Computed values

- a-HfO2 with an OH site density of 6.7 sites/nm², reaction [C5H7O2]* + HfCp2Cl2 → Cl* + [C5H7O2]Hf(C5H5)2Cl* (HfCp2Cl2 = dichlorobis(cyclopentadienyl)hafnium) at a full inhibitor layer of acetylacetone (enol) (bound by Hacac + OH* → C5H7O2* + H2O; 3.3 per nm²), 1.19 nm² cell: HSE06-D3(BJ)//r²SCAN+rVV10 (remark: not checked against measurements; one patch of a glass that a learned potential made) reaction energy to the adsorbed products, relative to the separated reactants 0.02 eV
- Si(100)-2×1:H, with a single H on every dimer atom, reaction Si-H* + GeCl4 → Si-GeCl3* + HCl, 1.18 nm² cell: rev-vdW-DF2//r²SCAN+rVV10 (remark: not checked against measurements; other bonds change too) reaction energy to the adsorbed products, relative to the separated reactants -0.50 eV, overall reaction energy, separated reactants to separated products -0.35 eV, energy cost of desorbing the volatile by-product 0.15 eV